Simulation summary

formula  space group  method  result  measured
orthorhombic Ca3TaN3  Cmcm  DFT (r2SCAN)  hydrostatic pressure coefficient of the energy gap 0.2 meV/GPa; computed band gap volume deformation potential -0.02 eV; computed direct-gap volume deformation potential a_V -0.02 eV; K 86.3 GPa  -
monoclinic KEu(CO3)2  C2/c  DFT (r2SCAN)  electron occupation of the 2p subshell per carbon atom 1.4; carbon 2p band centre (filled states only, valence band top at zero) -6.12 eV; electron occupation of the 2p subshell per oxygen atom 4.7; oxygen 2p band centre (filled states only, valence band top at zero) -3.29 eV  -
monoclinic Li4CoRuO6  C2  r2SCAN+U  electron effective mass at 7° from the normal to the bc plane 23 mₑ; electron mass parallel to the b-axis 28 mₑ  -
orthorhombic HoNiC2  Amm2  DFT (r2SCAN)  ρλ figure of merit along the worst transport axis 60.9 ×10⁻¹⁶ Ω m²  -
KNaZrCl6  P-31c  r2SCAN+rVV10  electron effective mass for density of states calculations 16 mₑ; effective density of states in the conduction band at 300 K 1.6e+21 cm⁻³; energy difference between the first and second conduction bands 0.00 eV; m_h 14 mₑ; density of states effective mass of holes 23 mₑ; valence-band effective DOS at 300 K 2.7e+21 cm⁻³  -
Ti2O3  Cc  r2SCAN+U shifted to the HSE06 gap  n(0) 2.35; optical dielectric constant 5.51; optical constant n at 589 nm 2.90; long-wavelength birefringence 0.076; double refraction for 589 nm light 0.324; direct absorption edge (α = 1 μm⁻¹) 2.04 eV  Ti2O3 (R-3c): electronic permittivity = 27.7 (along c, IR reflectance oscillator fit)
monoclinic Tl3Mn2NpSe6  C2/m  r2SCAN+rVV10  Mn-projected spin moment magnitude from a calculation with spin-orbit coupling 4.22 μB; Np-projected spin moment magnitude from a calculation with spin-orbit coupling 2.96 μB; net spin magnetic moment including spin–orbit interaction 11.87 μB per formula unit  -
tetragonal LaNiIrGe2  P4/nmm  DFT (r2SCAN)  lightness (L*) 75; color coordinate a* 0.00; b* (CIELAB color) 2; C* value in CIELAB color space 2  -
rock-salt magnesium telluride  -  r2SCAN+rVV10  bulk modulus B_0 52 GPa  -
triclinic ZnNiTcO4  P1  hybrid DFT (HSE06)  size of the largest magnetic moment inside any nickel atomic sphere 1.68 μB; size of the largest magnetic moment inside any technetium atomic sphere 1.44 μB  -
RbBaBr3  Pnma  r2SCAN+rVV10 shifted to the HSE06 gap  n(0) 1.74; optical dielectric constant 3.02; optical constant n at 589 nm 1.77; long-wavelength birefringence 0.010; double refraction for 589 nm light 0.011; constringence 35  -
Cs4Na3CeF12  Im-3m  DFT (r2SCAN)  Ce 5d partial density of states at the Fermi level per eV per Ce atom 0.002; Ce 4f partial density of states at the Fermi level per eV per Ce atom 0.005; F 2p partial density of states at the Fermi level per eV per F atom 0.98  -
tetragonal MgMnVF6  P4_2nm  r2SCAN+U  average Bader volume per Mg atom 4.5 Å3; average Bader volume per Mn atom 10.0 Å3; average Bader volume per V atom 10.5 Å3; average Bader volume per F atom 14.1 Å3  -
BaRhCu  P-6m2  DFT (r2SCAN)  E_form -0.07 eV atom⁻¹  -
orthorhombic CaPt5Si2  Immm  DFT (r2SCAN)  width of the hyperbolic frequency range 0.00 eV; mean imaginary part of the interband dielectric function from 800 to 2500 nm 34  -
monoclinic Na2USnTe4  P2/m  hybrid DFT (HSE06)  computed smallest direct band-gap energy E_g,dir 0.87 eV  -
tetragonal Ce4PaS10  I4/m  DFT (r2SCAN)  electron occupation of the 3p subshell per sulfur atom 4.4; band center ε_3p − E_F of occupied S states -2.75 eV  -
tetragonal La2Zn4In3Ga  P-4m2  DFT (r2SCAN)  electronic density of states at the Fermi level N(E_F) 0.30 per eV per atom  -
hexagonal Nb12P7  P-6  DFT (r2SCAN)  average Bader charge of Nb 0.90 e; average Bader charge of P -1.54 e  -
rhombohedral Ag2PuI6  R3  r2SCAN+rVV10  magnetization M 0.44 μB per atom  -
orthorhombic Hf2CuZn  Amm2  DFT (r2SCAN)  electron occupation of the 5d subshell per hafnium atom 3.3; band center ε_5d − E_F of occupied Hf states -1.80 eV; electron occupation of the 3d subshell per copper atom 9.6; band center ε_3d − E_F of occupied Cu states -3.52 eV; electron occupation of the 3d subshell per zinc atom 9.9; band center ε_3d − E_F of occupied Zn states -7.37 eV  -
rhombohedral Zn3Rh3O8  R-3m  DFT (r2SCAN)  G 60.9 GPa; Young's modulus E 165 GPa; Poisson ratio (ν) 0.35; density ρ 6.86 g/cm³; K 188 GPa; A^U 0.25  -
tetragonal SrAg6Ge2  P4/mmm  DFT (r2SCAN)  400–700 nm absorption cross section per volume of a sphere in water in the small-particle limit 20 μm²/μm³; 700–1350 nm absorption cross section per volume of a sphere in water in the small-particle limit 6.9 μm²/μm³  -
monoclinic Fe2AsS3  Pm  DFT (r2SCAN)  electron occupation of the 3p subshell per sulfur atom 4.4; band center ε_3p − E_F of occupied S states -4.73 eV  -
Co2FePdSe6  R3  DFT (r2SCAN)  electron occupation of the 3d subshell per cobalt atom 7.8; band center ε_3d − E_F of occupied Co states -1.78 eV; electron occupation of the 3d subshell per iron atom 6.6; band center ε_3d − E_F of occupied Fe states -2.60 eV; electron occupation of the 4d subshell per palladium atom 8.8; band center ε_4d − E_F of occupied Pd states -3.76 eV  -
monoclinic TaNi2Se3  P2_1/m  r2SCAN+rVV10  electron occupation of the 3d subshell per nickel atom 8.8; band center ε_3d − E_F of occupied Ni states -1.92 eV; electron occupation of the 5d subshell per tantalum atom 4.0; band center ε_5d − E_F of occupied Ta states -3.39 eV; electron occupation of the 4p subshell per selenium atom 4.4; band center ε_4p − E_F of occupied Se states -3.94 eV  -
orthorhombic C4H5N2SCl  Cmcm  r2SCAN+rVV10 shifted to the HSE06 gap  n(0) 1.82; optical dielectric constant 3.32; optical constant n at 589 nm 1.91; long-wavelength birefringence 0.494; double refraction for 589 nm light 0.589; constringence 11  -
rhombohedral PdCrO2  R-3m  r2SCAN+U  average Bader charge of Pd 0.47 e; average Bader charge of Cr 1.86 e; average Bader charge of O -1.16 e  -
tetragonal CuAuGa2S4  I-4  DFT (r2SCAN)  electron effective mass for density of states calculations 0.14 mₑ; effective density of states in the conduction band at 300 K 1.3e+18 cm⁻³; energy difference between the first and second conduction bands 1.81 eV; m_h 1.0 mₑ; density of states effective mass of holes 1.2 mₑ; valence-band effective DOS at 300 K 3.3e+19 cm⁻³  -
monoclinic Sr3Cu2In4  C2/m  DFT (r2SCAN)  V/N 27.2 Å³ per atom  -
tetragonal Y2Cu3Ag  P4mm  DFT (r2SCAN)  mean imaginary part of the interband dielectric function from 800 to 2500 nm 16  -
cubic LiRh2Ga  Fm-3m  DFT (r2SCAN)  d_NN(Li–Rh) 2.55 Å; d_NN(Rh–Ga) 2.55 Å  -